Computed values

BaCa3S4 (#65) / DFT-PBEsol / static k value: 13.9
Ba2H2AtCl (#99) / DFT-r2SCAN / static k value: 8.7
Al4SnSiSe2 (#82) / DFT-PBEsol (remark: doubtful) / static k value: 15.0
scheelite-type ScVO4 (#88), +1.5% (001) biaxial strain / DFT-r2SCAN / static k value: 24.1